First-principles data

Compound & Space group & System & Theory & ¹⁷O Fermi contact term [MHz] & A$_{dip}$(¹⁷O) (A∥ = A$_{iso}$ + 2A_dip) [MHz] & ¹⁷O nuclear quadrupole coupling e²Qq/h [MHz] & Integrated spin magnetization in the atom's Voronoi volume [electrons] \\
\hline
monoclinic hafnium(IV) oxide & P2$_{1}$/c & nearest-neighbor Ba$_{Hf}$–Cu$_{i}$ pair, charge +1, spin 1, about C1 symmetry, nucleus: O with 2 Hf at 2.01 to 2.05 Å, 1 O at 2.04 Å and 1 Ba at 2.44 Å, 3.82 Å from the atom with the most spin & PBEsol on HSE06 geometries & -22.1 & -33.3 & -5.74 & 0.406 \\